cubic Cu3MoS4 in P-43m, constrained to the MoCu3Se4 lattice / DFT (r2SCAN) / bulk modulus B0: 29 GPa
rhombohedral Ge3SiSn4 in R3m, under uniaxial strain of -0.75% in the [0001] direction / DFT-PBEsol / V/N: 28.1 Å^3/atom
monoclinic NiO4V in P2/c / DFT-PBEsol / density of states within about 0.4 eV of the Fermi energy: 0.441 states/eV per atom / spin polarization around the Fermi energy: 34.26 % / maximum local spin moment: 0.595 μ_B
tetragonal CdMgS2 in P-4m2 / WC / theoretical direct gap Eg,dir: 1.939 eV